monoclinic Ga2O3, K_Ga center, octahedrally coordinated Ga site, q = -2, defect density 1e20 cm⁻³, without phonon-carrier scattering | HSE06 (partly with r²SCAN force constants) + T-matrix and Boltzmann transport (remark: the same calculation in r2SCAN missed its lab check on dopants that give free carriers; the defect's scattering is probably a little low; the longest shear waves are probably too slow) | average defect scattering rate of 1 THz phonons from the force-constant difference alone: 0.65 ns⁻¹
cubic Sc2O3 (space group Ia-3, cubic), Zr_Sc-Zr_Sc, ground-state configuration in each charge state | HSE06 (remark: not checked against measurements) | relaxation volume ΔV_rel of the 0 charge state: 5.8 Å³ | lower bound over defect orientations of the formation energy change per unit tensile biaxial strain in the (001) plane, defect charge 0: -83 meV/% | biaxial strain coefficient of the defect formation energy ((001) plane, tensile positive), highest value over all orientations, charge state 0: -66 meV/% | lowest slope of formation energy vs. tensile strain among defect orientations, uniaxial stress along [110], charge 0: -51 meV/% | dE_f/dε for uniaxial stress ∥ [110] (ε > 0 in tension, q = 0, max. over orientations): -13 meV/%
HfO2 (space group Pca21), F on O's site next to Mg on Hf's site, in its lowest form at each charge | HSE06 (remark: not checked against measurements) | lowest diagonal component of the elastic dipole tensor in its principal axes, for charge state -1 and a Fermi level at the valence band edge (positive if it swells the crystal): -1.2 eV | elastic dipole tensor, middle principal component, q = -1, E_F at VBM, positive if the defect expands the lattice: 1.7 eV | P_max(q = -1, E_F = E_VBM), largest eigenvalue of the elastic dipole tensor (positive = expansion): 3.7 eV
bare rutile GeO2(110), ordered monolayer of the amine C12H27N (R-NH2 → RNH2*, R = dodecyl) | optB88-vdW on rev-vdW-DF2 geometries (remark: not checked against measurements; sensitive to the slab's thickness; a small difference, which magnifies errors) | ΔE per added molecule (2.80 → 3.74 molecules/nm², ΔE < 0 favorable): -2.0 eV
Si–O bond cleavage in Si(OH)F2-OSi(OH)3 (a cluster model of SiO2) by H2F3⁻ in aqueous solution, 3 additional explicit water molecules, 1 M etchant, associative mechanism | ωB97M-V/C-PCM//B3LYP-D4 (remark: this method missed its lab check) | ΔG(INT3, adduct) vs. separated reactants at 25 °C: -17.6 kJ mol⁻¹ | relative Gibbs energy of TS4 (hydrogen transfer, 25 °C, separated reactants taken as zero): -12.2 kJ mol⁻¹ | G(INT4, adduct) − G(separated reactants) at 25 °C: -15.5 kJ mol⁻¹ | free energy of TS5 with respect to the isolated reactants, Si-O rupture plus H transfer, 25 °C: -4.2 kJ mol⁻¹ | G(product complex) − G(separated reactants) at 25 °C: -14.4 kJ mol⁻¹
hexagonal La2O3, Fe_La center, charge +2, spin 7/2, about Cs symmetry, nucleus: La with 8 O at 2.35 to 2.85 Å, 4.2 Å from the atom with the most spin | HSE06 | ∫(ρ↑ − ρ↓) dV over the atom's Voronoi cell: -0.010 electrons | N_p↑ − N_p↓ in the atom's PAW sphere: -0.001 electrons | d contribution to the site's PAW-sphere spin magnetisation: -0.004 electrons | f component of the site's PAW-sphere spin magnetisation: -0.001 electrons
rock-salt ZrN, Ag_Zr-V_Zr, in the lowest-energy configuration along its migration path | PBEsol (remark: a rival form or path lies close; not checked against measurements) | P_min, lowest principal value of the elastic dipole tensor P_ij (P > 0 for expansion): -5.8 eV | intermediate eigenvalue of the elastic dipole tensor (positive for lattice expansion): 0.0 eV | largest principal value of the elastic dipole tensor (positive for lattice expansion): 0.0 eV
4H-SiC (space group P63mc, hexagonal), S_C-V_C, first defect on the hexagonal (h) and second on the cubic (k) C site, net magnetic moment 0 μB when the charge is +2 and 1 μB when it is +1 | DD-r²SCAN | (+1/+2) thermodynamic transition level above the valence band edge: 1.58 eV | (+1/+2) thermodynamic transition level below the conduction band edge: 1.92 eV
SrZrO3 perovskite with 1 Zn on Zr sites and 1 oxygen vacancy per 8 f.u., minimum-energy configuration among those examined, symmetry P1, at zero applied stress | r²SCAN+rVV10 (remark: not checked against measurements) | largest oxygen shift from the ideal position: 0.51 Å
O_i defect in amorphous Ga-Zn oxide, cation ratio Ga:Zn = 2:1, at a site where it rests at charge 0 as a peroxide ion, with O bonded to Ga at 1.89 Å, Ga at 2.00 Å, Zn at 2.45 Å, and O bonded to Zn at 1.97 Å, Ga at 2.07 Å, Fermi level at the conduction band minimum, against ½O2 | r²SCAN (remark: a learned potential made the glass; not checked against measurements, and a related check on crystals missed; one site in one model) | defect formation energy E^f[X^q] for q = -2: -1.61 eV
adsorbate-free (1-102) surface of alpha-phase Al2O3, etch step *AlF2 + HF(g) → *AlF2-F + H (on 1 O), where F is shared with Al (HF splitting its H-F bond; once the site has reacted with 2 HF), 1.22 nm² supercell | r²SCAN+rVV10 (remark: not checked against measurements) | adsorption energy E_ads before reaction (negative = exothermic): -0.95 eV | reaction energy ΔE_r (product relative to isolated reactants): -2.14 eV | reaction energy of the same dissociation, from separated reactants to the lowest product found (bonding may differ from the equation): -2.35 eV
oxidation of the Cd–Te bond in the CdTe cluster model Cd(OH)(H2O)2-TeH by H2O2 in aqueous solution, stepwise oxidation mechanism, 3 additional explicit waters, etchant concentration 1 mol/L | ωB97M-V/SMD//B3LYP-D4 (remark: this method missed its lab check; the change with temperature is unreliable; B3LYP-D4 and ωB97M-V disagree, so the saddle may be misplaced; probably too high, as this functional overestimates saddles with a long O-O bond; the metal has fewer neighbors than in many solids, so may react far more easily than its film; the metal may hold too few waters; ωB97M-V's barriers on metals are below measured ones) | activation free energy at 80 °C (largest rise from the reactants or any earlier minimum, on or off the pathway): 104.9 kJ mol⁻¹ | log10(k_Eyring/s⁻¹) per bond at 80 °C with 1 mol/L etchant: -2.6